DFT results

deposition of ruthenium on Ru(0001) by thermal ALD cycles of Ru(p-cymene)(C(CH2)3)/O₃ (doses: 10 Pa for 2 s then 100 Pa for 10 s, with 5 s purges, cymene: p-cymene, tmm: trimethylenemethane) was studied in a mean-field microkinetic model on r2SCAN+rVV10//rev-vdW-DF2 (worse than guessing on published processes) (remark: this model missed its lab check; the model has no sink for the precursor's carbon, so any that stays limits growth; no growth of Ru, with solid RuO2 favoured; that may be false, as this functional puts deposition too far uphill), where its net Ru growth per cycle (100 °C) equals 0.00 atoms/nm² and its net Ru growth per cycle (200 °C) equals 0.00 atoms/nm².